| compound | symmetry | method | elastic constant (C24) [GPa] | elastic constant (C25) [GPa] | elastic constant (C26) [GPa] | elastic constant (C34) [GPa] | elastic constant (C35) [GPa] | elastic constant (C36) [GPa] |
|---|---|---|---|---|---|---|---|---|
| cesium hydrogen monofluorophosphate | P$\bar{1}$, no. 2 | DFT-r2SCAN | -0.1 | 0.0 | 0.8 | -1.6 | -4.7 | -0.7 |